Simulation summary

According to r2SCAN, a (100)-oriented surface of tetragonal ordered Sn0.8Ge0.2Se [I4] (13.9 Å slab) has an E_vac − E_VBM of 4.49 eV.

At the rVV10 level, Hf2ZrNbS8 [P-3m1] shows a DOS within ~0.4 eV of E_F of 0.250 states/eV per atom.